Computed values

r2SCAN+U+rVV10 run on HoCoFeCl7 [#12] (remark: 4f moments left out; the magnetic order is undecided) finished: largest local moment = 3.62 μ_B, J_s = 0.00 T, E(lowest non-FM order) − E(FM) = -1 meV per magnetic atom
r2SCAN meta-GGA run on Ba2Fe3O7 [#160] finished: largest local moment = 3.48 μ_B, J_s = 0.00 T, E(lowest non-FM order) − E(FM) = -461 meV per magnetic atom
r2SCAN meta-GGA run on FeTaO4 [#88] finished: largest local moment = 3.74 μ_B, J_s = 0.00 T, E(lowest non-FM order) − E(FM) = -42 meV per magnetic atom; vs measured: FeTaO4 (P42/mnm): ordered moment = 2.96 μB (for Fe, 77 K)
r2SCAN+rVV10 run on CuTaWO7 [#4] (remark: the magnetic order is undecided) finished: largest local moment = 0.70 μ_B, J_s = 0.05 T, absolute spin polarisation at the Fermi level = 51 %, E(lowest non-FM order) − E(FM) = -5 meV per magnetic atom